crystal & case & method & remark & quadrupole coupling C_Q of ¹¹⁵In [MHz] \\
\hline
amorphous InGaZnO$_{4}$ with a low mass density of 4.75 g cm⁻³ & In atom (bonded to 5 O; 3.92 Å from the defect) at an O vacancy holding two H (charge +2; as one H on metal and a hydroxyl; the missing O was bonded to 2 In and 1 Ga; nearest metals Ga at 1.7 Å, In at 2.0 Å, In at 2.4 Å, Ga at 3.3 Å and Zn at 3.8 Å) & HSE06 on r2SCAN geometries & such values missed their lab check, which had only other elements; a learned potential made the glass & 326 \\